Computed values

formula & system & method & remark & result \\
\hline
amorphous HfO₂ with no terminating surface groups & bis(ethylcyclopentadienyl)ruthenium adsorbed on a full inhibitor layer of aniline (bound by aniline → C6H6N* + H*; 1.7 per nm²), cell footprint 1.19 nm² & transition-state theory on rev-vdW-DF2//r2SCAN+rVV10 & not checked against measurements; crowded by its periodic images; one patch of a glass that a learned potential made; with estimated vibrations & Arrhenius desorption activation energy of the intact molecule at 250 °C 0.72 eV; decadic logarithm of the molecular desorption rate constant in s⁻¹ at 150 °C 9.6; decadic logarithm of the molecular desorption rate constant in s⁻¹ at 250 °C 11.3; decadic logarithm of the molecular desorption rate constant in s⁻¹ at 350 °C 12.4 \\
O-terminated TiN(111) with 1 ML O on the sites of the next N layer and H on 1/3 of the O atoms & reaction Mo(PhEt)2 → Mo(PhEt)* + PhEt (Mo(PhEt)2 = bis(ethylbenzene)molybdenum), cell footprint 1.62 nm² & optB88-vdW//r2SCAN+rVV10 & r2SCAN+rVV10 missed its lab check on barriers; from a constrained structure, not a true saddle; its electronic state is in doubt & activation barrier from the adsorbed state 2.97 eV; apparent activation energy relative to the separated reactants 1.46 eV \\
pristine Cu(111) & reaction [C3H6Cl2Si]H* + RuO4 → [C3H6Cl2Si]ORuO2(OH)* at a full inhibitor layer of trichloro(propyl)silane (bound by Si(nPr)Cl3 → SiC3H7Cl2* + Cl*; 2.0 per nm²), in-plane cell area 1.48 nm², pressure of the gas 10 Pa & transition-state theory on optB88-vdW//r2SCAN+rVV10 & not checked against measurements; an unconfirmed saddle; with estimated vibrations & log10[k(250 °C)/s⁻¹] for the adsorbed precursor state reacting 0.8 \\
pristine Ru(0001) & reaction Ru(acac)3 → C15H20O6Ru* + H* (by C-H scission; Ru(acac)3 = tris(acetylacetonato)ruthenium) at a full inhibitor layer of butanethiol (bound by BuSH → C4H9S* + ½ H2; 5.7 per nm²), in-plane cell area 1.57 nm², pressure of the gas 10 Pa & transition-state theory on r2SCAN+rVV10 & not checked against measurements; a surface atom is drawn up, over an unknown barrier; from a constrained structure, not a true saddle; with estimated vibrations & Ea(from adsorbed state, 250 °C) in the Arrhenius rate law 4.06 eV; lg(A/s⁻¹) for the forward reaction of the adsorbed reactant, T = 250 °C 9.0; log10[k(250 °C)/s⁻¹] for the adsorbed precursor state reacting -30.1; log10 of the reaction probability at 250 °C -43.4 \\
amorphous SiO2 with 4.1 OH per nm² & reaction O-H* + Y(MeCp)3 → O-Y(MeCp)2* + MeCpH (Y(MeCp)3 = tris(methylcyclopentadienyl)yttrium), 1.45 nm² cell, gas at 10 Pa & transition-state theory on rev-vdW-DF2//r2SCAN+rVV10 & not checked against measurements; one patch of a glass that a learned potential made; the slab has a lower form & Arrhenius activation energy of the gaseous product's desorption step, 250 °C 0.71 eV; log10 of the first-order rate constant for desorption of the gaseous product in s⁻¹ at 250 °C 10.8 \\
pristine W(110) & H2O adsorbed on a full inhibitor layer of butyltrihydroxysilane (bound by Si(nBu)(OH)3 → SiC4H11O3* + ½ H2; 5.4 per nm²), cell footprint 1.48 nm² & transition-state theory on rev-vdW-DF2//r2SCAN+rVV10 & r2SCAN+rVV10 missed its lab check on layers' densities and losses; includes a rearrangement of the surface & Arrhenius desorption activation energy of the intact molecule at 250 °C 0.59 eV; decadic logarithm of the molecular desorption rate constant in s⁻¹ at 150 °C 9.9; decadic logarithm of the molecular desorption rate constant in s⁻¹ at 250 °C 11.2; decadic logarithm of the molecular desorption rate constant in s⁻¹ at 350 °C 12.1; decadic logarithm of the molecular desorption rate constant in s⁻¹ at 450 °C 12.8 \\